bare Mo(110) surface, reaction [C2H5O]* + Hf(NMe2)4 → NMe2* + [C2H5O]Hf(NMe2)3 (Hf(NMe2)4 = tetrakis(dimethylamido)hafnium) at a full inhibitor layer of ethanol (bound by EtOH → C2H5O* + ½ H2; 5.9 per nm²), lateral cell area: 1.54 nm² / rev-vdW-DF2//r2SCAN+rVV10 (remark: not checked against measurements; the separated products may be too high) / reaction energy including product desorption, relative to the separated reactants: 0.63 eV